Calculated properties

DFT-PBEsol predicts that Fe2Ir9Ni [P4/mmm] has an average DOS within approximately ±0.4 eV of the Fermi level of 1.195 states/eV per atom.